Calculated properties

Zr4TiZn3 (P4/mmm) by r2SCAN meta-GGA → average partial charge on zirconium by Bader partitioning 0.80 e, average partial charge on titanium by Bader partitioning 0.17 e, average partial charge on zinc by Bader partitioning -1.12 e
Ag2RhIn intermetallic (P4/mmm) by r2SCAN meta-GGA → ω_p 4.55 eV, Fermi velocity v_F (rms) 7.86 ×10⁵ m/s, ρ·λ 19.8 ×10⁻¹⁶ Ω m², smallest principal plasma frequency 3.43 eV, ħω_p (max) 5.02 eV, ρ_0λ along the best axis 17.1 ×10⁻¹⁶ Ω m²
Cu2ZnIn intermetallic (P4/mmm) by r2SCAN meta-GGA → Cu-3d N(E_F) per eV per Cu atom 0.044, Zn-3d N(E_F) per eV per Zn atom 0.005, In-5s N(E_F) per eV per In atom 0.064, In-5p N(E_F) per eV per In atom 0.23
MgMnMo2N4 (magnesium manganese molybdenum nitride) (P2/c) by HSE06 hybrid DFT → calculated E_g 1.45 eV